DFT results

- α-Ga2O3 [R-3c], Zn on Ga's site, charge +1, 2 unpaired electrons, no free-carrier scattering, 1e20 defects/cm³, averaged over directions: PBEsol (partly with r2SCAN force constants) + T-matrix and Boltzmann transport (remark: the same calculation in r2SCAN missed its lab check on dopants that give free carriers; the defect's scattering is probably a little low; leaves out scattering by the defect's spin or reorientation; the change in the bonds probably reaches beyond the atoms calculated; sensitive to a small gap between the defect's levels) phonon thermal conductivity at 300 K with mean free paths limited to 20 nm by boundary scattering 5.35 W/(m K), phonon thermal conductivity at 300 K with mean free paths limited to 100 nm by boundary scattering 8.11 W/(m K), phonon thermal conductivity at 300 K with mean free paths limited to 1000 nm by boundary scattering 11.8 W/(m K)
- Al₃Sc [Pm3̄m], vacancy-mediated migration of Re, on Al's site, paired with a vacancy of Al: PBEsol on r2SCAN geometries (remark: not checked against measurements) solute–vacancy binding energy (positive = attractive) 0.12 eV
- V_O near the amorphous-Al₂O₃/ZnO(112̄0) interface, 0.5 Å into the ZnO from interface 1, at a site bonded to 1 Al + 3 Zn: HSE06 hybrid DFT (remark: one site in one model) spin-only total magnetic moment of the supercell, charge state +2 0.00 μB, shortest Al-Zn distance across the vacancy in charge state +2 3.45 Å
- a bilayer of SnSSe (S-Sn-Se from the bottom) in AbC AbC stacking, sites lettered from the bottom, anions in capitals: optB86b-vdW (remark: not checked against measurements; sensitive to the choice of valence shells) distance from the top atomic plane of the lower layer to the bottom atomic plane of the upper layer 2.920 Å
- baddeleyite (ZrO₂), Sc_{Zr}, net spin 1 μB at charge 0 and 0 μB at charge -1: r2SCAN + one-dimensional multiphonon theory with HSE06 coupling (remark: the same atoms are lower as another defect; depends on the cell's size; the host also self-traps holes; from an extrapolated curve; near or past the s-wave limit, so it only shows fast capture; such values missed their lab check badly, and real capture can be far faster) σp (direct multiphonon, 300 K, q = -1) 4.9e-14 cm²
- Ge, Tiᵢ, at the measured lattice, charge +2, spin 1, about C3v symmetry, nucleus: Ge with 4 Ge at 2.43 to 2.52 Å and 1 Ti at 2.61 Å, 2.61 Å from the atom with the most spin: HSE06 hybrid DFT (remark: the isotropic part lacks core polarization) isotropic hyperfine coupling A_iso of the ⁷³Ge nucleus 1.66 MHz, anisotropic ⁷³Ge hyperfine coupling constant b (A∥ = a + 2b) 0.40 MHz
- CHOH adsorbate on D0₂₃-type ZrAl₃(110), Al termination: r2SCAN+rVV10//rev-vdW-DF2 (remark: the same calculation in rev-vdW-DF2 missed its lab check) reaction energy to form it from the gases CH₄, H₂O and H₂ 1.82 eV
- densified non-crystalline SiO₂, reaction Si-O + NH3 → Si-NH2 + H-O of one molecule with one Si-O bond, at one 1.62 Å bond picked as typical, with the attacked Si bonded to 4 O, and the leaving O to 2 Si at an angle of 125° to the bond: r2SCAN+rVV10 (remark: barely checked against measurements; the glass is a bond-switching model; probably about 0.2 eV too low, to judge by coupled cluster on molecules; a higher saddle may lie on the way) transition state energy ETS (referenced to the free gas and pristine glass) 2.41 eV
- amorphous InGaZnO4 with 6.9 OH per nm², band of the O-H stretch of hydrogen-bonded OH bonded to In and Zr (one mode per cell) at the reacting site before the step O-ZrCl3* + H2O → O-ZrCl2(OH)* + HCl (earlier: ZrCl4 binds at O-H and loses Cl as HCl), 1.2 nm² cell: rev-vdW-DF2 (remark: not checked against measurements; one small patch, and a learned potential made the glass; other bonds also changed, which the equation doesn't show) IR band intensity per simulation cell (electric field along the surface normal) 420 km/mol
- gas-phase protolytic ligand exchange between HfCl₄ and CH₃CH(CH₃)OH forming Hf(CH₃CH(CH₃)O)Cl₃ and HCl: ωB97M-V//ωB97X-D3(BJ) Eckart tunneling correction factor for the highest transition state at 100 °C 1, Eckart tunneling correction factor for the highest transition state at 200 °C 1, Eckart tunneling correction factor for the highest transition state at 300 °C 1, Eckart tunneling correction factor for the highest transition state at 400 °C 1
- amorphous ZrO2 on amorphous Al2O3, Al atom (bonded to 4 O at 1.76 to 1.82 Å; 2.7 Å from the defect's centre; 3.1 Å into the amorphous Al2O3 from the interface) at an O vacancy (charge +2; 4.2 Å into the amorphous Al2O3 from the interface) in a stack: HSE06 hybrid DFT (remark: one small model of the interface; includes a wider rearrangement of the stack) IAO atomic charge of aluminum in the electronic ground state 1.34 e
- corundum (Al₂O₃), F_{O}–La_{Al} complex, charge 0, spin 1/2, about C1 symmetry: DD-PBE0 on HSE06 geometries (remark: this charge is never the stable one) total aluminum spin population 0.42 electrons, total fluorine spin population 0.13 electrons, total lanthanum spin population 0.19 electrons, total oxygen spin population 0.27 electrons
- amorphous Ga-Zn oxide (Ga:Zn = 1:5), random O atom, defect-free: r2SCAN with half a core hole (remark: such values missed their lab check; a learned potential made the glass) mean O K-edge absorption onset over 56 sites (cross-section threshold 0.25 Mb, 1 eV broadening, calibrated to the measured ZnO peak) 532.18 eV, min E_onset of the O K edge (56 sites, σ_abs = 0.25 Mb, broadening 1 eV, aligned to exp. ZnO peak) 531.26 eV, highest site-resolved O K-edge NEXAFS onset (56 sites, threshold of 0.25 Mb, spectra broadened by 1 eV and calibrated to the experimental peak of ZnO) 532.94 eV, SD (1σ) of the O K-edge XANES onset energy over 56 sites 0.34 eV, site-averaged oxygen K-edge X-ray absorption onset for the 3 atoms bound to 2 gallium and 1 zinc (taken at 0.25 Mb after 1 eV broadening and calibration to the experimental peak of ZnO) 532.59 eV, site-averaged oxygen K-edge X-ray absorption onset for the 6 atoms bound to 1 gallium and 2 zinc (taken at 0.25 Mb after 1 eV broadening and calibration to the experimental peak of ZnO) 532.16 eV
- La₃Cd₂As₆ [C2/m], r2SCAN structure, axes b < c < a: PBEsol + Boltzmann transport with a constant mean free path (remark: not checked against measurements) orbital MR (B ⊥ I, Bλ = 100 T nm, three-axis average) 4.2 %, orbital MR (B ⊥ I, Bλ = 1000 T nm, three-axis average) 120 %, longitudinal orbital MR ratio [ρ(B) − ρ(0)]/ρ(0) at Bℓ = 100 T nm, three-axis mean 3.7 %, longitudinal orbital MR ratio [ρ(B) − ρ(0)]/ρ(0) at Bℓ = 1000 T nm, three-axis mean 84 %
- amorphous oxide of In and Ga in the atomic ratio 3:1, In atom (bonded to 6 O at 2.09 to 2.33 Å), defect-free, quenched sample 7: r2SCAN meta-GGA (remark: such values missed their lab check, which had only other elements; a learned potential made the glass; the sign means little, as η is near 1) nuclear quadrupole interaction constant C_Q(¹¹⁵In) 185 MHz, quadrupolar asymmetry parameter ηQ 0.95
- H-covered Si(110) with one adatom bound to each topmost Si, etch step (*Si)(*SiH)2Si• + PF5(g) → (*Si)(*SiH)2SiF + PF4(g) (the dangling bond taking F from PF5), 1.25 nm² cell: transition-state theory on rev-vdW-DF2//r2SCAN+rVV10 (remark: r2SCAN+rVV10 missed its lab check on barriers; semilocal DFT tends to lower or remove radicals' barriers) log10 of the forward rate per vacant site (s⁻¹) from the gas at a reactant partial pressure of 1 Torr and 25 °C -1.6, log10 of the forward rate per vacant site (s⁻¹) from the gas at a reactant partial pressure of 1 Torr and 250 °C -0.4, log10 of the forward rate per vacant site (s⁻¹) from the gas at a reactant partial pressure of 1 Torr and 600 °C 0.5, log10 of the rate constant in s⁻¹ for reaction from the adsorbed state at 25 °C 6.2, log10 of the rate constant in s⁻¹ for reaction from the adsorbed state at 250 °C 8.7
- solid C12H24B2O4 (SMILES CC1(C)OB(B2OC(C)(C)C(C)(C)O2)OC1(C)C), molecular crystal, space group P21/c, 2 formula units per primitive cell, an ordered model of a disordered crystal: r2SCAN-D4//rev-vdW-DF2 (remark: the same calculation in rev-vdW-DF2 missed its lab check on differences between like compounds) sublimation energy excluding zero-point and thermal contributions 98.3 kJ mol⁻¹, subl. enthalpy (298 K) 94.1 kJ mol⁻¹, D4 London dispersion contribution to the sublimation energy (no vibrations) 62.1 kJ mol⁻¹
- fluorinated rutile SnO2(110), with 9.3 F per nm², ligand transfer F* + HCl → Cl* + HF, which hands Cl to a top Sn atom (originally bonded to 5 O and 1 F), 1.29 nm² cell: HSE06-D3(BJ)//r2SCAN+rVV10 (remark: not checked against measurements; sensitive to the slab's thickness) E_ads before reaction (negative = bound) -0.32 eV, overall reaction energy, separated reactants to separated products -0.38 eV, reaction energy with products still adsorbed, relative to the separated reactants -0.70 eV, desorption energy (E_des) of the gas-phase product 0.31 eV
- rutile GeO2 [P42/mnm], Al on Ge's site, net spin 1 μB at charge 0 and 0 μB at charge -1: HISS (remark: such values missed their lab check) vertical emission energy for radiative capture of an electron by the defect in charge state 0 2.58 eV, vertical optical ionization energy, hole to the valence band, initial charge state 0 2.46 eV
- amorphous In-Ga-Zn oxide (In:Ga:Zn = 3:1:1), O atom (of those within 4 Å) whose 1s level changes most at an O vacancy holding two H (charge 0): HSE06 on r2SCAN geometries (remark: such values missed their lab check; a learned potential made the glass; some sites aren't minima in HSE06; some sites include a lasting rearrangement of the glass) average magnitude of C_Q = e²qQ/h for ¹⁷O across 8 sites 3.82 MHz, 8-site minimum of the magnitude of C_Q = eQV_zz/h for O-17 2.24 MHz, highest absolute value of C_Q(¹⁷O) across 8 sites 5.98 MHz, SD (1σ) of abs(C_Q) for ¹⁷O over 8 sites 1.29 MHz
- AlN:Mg (layered hexagonal, planarity enforced, Mg = 18.8% of cations, compensating V_N = 6.25% of N sites), stress-free, one quasi-random Al39Mg9N45 cell: r2SCAN+rVV10 (remark: not checked against measurements) energy relative to the wurtzite phase 79.5 meV per formula unit
- ZnTe, O_{Te}, neutral, O relaxed off the site: r2SCAN + T-matrix and Boltzmann transport (remark: this method missed its lab check) lattice thermal conductivity κL (300 K, 1e17 defects/cm³) 18.0 W/(m K), kL (300 K, defect conc. 1e18 cm⁻³) 17.7 W/(m K), κ_lat(300 K) at a defect concentration of 1×10¹⁹ cm⁻³ 15.0 W/(m K), lattice contribution to the thermal conductivity at 300 K with 1 × 10²⁰ defects per cm³ 8.04 W/(m K), phonon thermal conductivity at 300 K and a defect density of 1 × 10²¹ cm⁻³ 2.76 W/(m K)
- amorphous In-Ga oxide (In:Ga = 2:1), O atom (bonded to 3 In and 1 Ga at 1.90 to 2.30 Å), defect-free, quenched sample 5: r2SCAN meta-GGA (remark: such values missed their lab check; a learned potential made the glass) ¹⁷O QCC (C_Q) 3.28 MHz, quadrupolar asymmetry parameter ηQ 0.46
- gas-phase dissociation SbH2(OtBu)⁺ → SbH2 + OtBu⁺ (rearranged): ωB97M-V//ωB97X-D3(BJ) (remark: not checked against measurements; the ion is at best metastable) ΔE_diss(0 K) -0.11 eV